Calculated properties

We ran HISS on V_O–H complex near the a-Al₂O₃/a-InGa₃Zn₂O₈ interface (0.4 Å into the amorphous Al2O3 from interface 2) (remark: one site in one model; shallow levels aren't counted; the passivant doesn't stay bonded at the defect; includes a wider rearrangement of the stack) and found that its stable charge with the Fermi level at the VBM of amorphous InGa3Zn2O8 is 3 e and its stable charge with the Fermi level at the CBM of amorphous InGa3Zn2O8 is 1 e.